First-principles data

crystal  symmetry  method  electron density-of-states effective mass [m₀]  effective density of states in the conduction band at 300 K [per cm³]  ΔE to next CB (same spin) [eV]  spin splitting between the conduction band edges [eV]  mh* [m₀]  effective hole mass for density of states calculations [m₀]
K2RhCl2F4  I4/mmm  r²SCAN  8.7  6.4e+20  1.88  1.44  3.0  4.3
V₂O₃F  Imma, #74  r2SCAN+U  0.89  2.1e+19  0.30  1.23  2.7  2.7